First-principles data

According to r2SCAN meta-GGA, CuBiS [Pnma, No. 62] has an average Bader volume of Bi of 32.1 Å3, an average Bader volume of Cu of 15.3 Å3 and an average Bader volume of S of 24.3 Å3.